r2SCAN predicts that a cubic Co$_{5}$Se$_{8}$(001) slab in F$\bar{4}$3m (9.7 Å thick film) has a mean distance to the closest neighbouring atom of 2.255 Å, a film thickness measured between the outermost atomic centers of 7.200 Å and a shortest interatomic distance d$_{min}$ of 2.215 Å.
WC predicts that Zn on the Sc site in B1 scandium monosulphide (dopant: Zn, 12.5%) has a DOS near E$_{F}$ (about ±0.4 eV) of 0.599 states/eV per atom.
PBEsol gives a thin (110)-oriented layer of Zn$_{4}$Pd$_{5}$Pt$_{4}$ (about 14 Å thick, orientation given in the ordered crystal's axes, with iridium in place of the outermost platinum) a work function of 5.04 eV.
r2SCAN+rVV10 gives a (11$\bar{2}$0) slab of rhombohedral La$_{2}$CoMnO$_{6}$ (lanthanum cobalt manganese oxide) in R$\bar{3}$ (10.9 Å thick film) an IP of 5.00 eV.
PBEsol+D3 gives a rhombohedral ZnHg$_{3}$Te$_{4}$(11$\bar{2}$0) slab in R3m (6.8 Å thick film) an IP of 4.98 eV.
HISS gives a sheet of TaSeTe in P3m1 (1 layer) a DOS near E$_{F}$ (about ±0.2 eV) of 0.579 states/eV per atom.
PBEsol gives a hexagonal IrLaGe(11$\bar{2}$0) slab in P6$_{3}$/mmc (6.4 Å thick film) a work function of 3.61 eV.
MACE-MPA-0 (machine-learned potential) gives a rhombohedral GaInP$_{2}$(11$\bar{2}$0) slab in R$\bar{3}$m (8.0 Å thick film) a γ$_{surf}$ of 0.55 J/m^2.
r2SCAN predicts that Y3Fe2B2N3 in I4/mmm has a DOS near E$_{F}$ (about ±0.4 eV) of 0.255 states/eV per atom, a spin polarization around the Fermi energy of -3.07 % and a maximum local spin moment of 1.976 Bohr magnetons.
r2SCAN gives Ru3CoNi2 in Cm (remark: doubtful: it includes the strain energy of another functional's geometry) a formation energy of 0.17 eV per atom.
HSE12 gives a trigonal CoOsBaO$_{6}$(11$\bar{2}$0) slab in P312 (5.1 Å thick film) a maximum local spin moment of 2.858 Bohr magnetons.
r2SCAN+D3(BJ)-ATM predicts that monoclinic Zn$_{8}$CuHf$_{3}$ in Cm has a DOS near E$_{F}$ (about ±0.4 eV) of 0.567 states/eV per atom.